First-principles data

Within PBEsol, GeSiC [I-4m2] (+1.5% biaxial strain in the (001) plane) is found to have a theoretical band gap of 0.00 eV.
V3Co2Pt [P4/mmm] was studied in PBEsol, where its volume equals 12.1 Å³/atom.
Within GAM, BiSe2 (bismuth diselenide) [P-1] (external pressure of 3 GPa) is found to have a hole mass (harmonic mean over directions) of 0.226 m_e.
MgYNi4 [F-43m] was studied in HSE06, where its theoretical band gap equals 0.00 eV.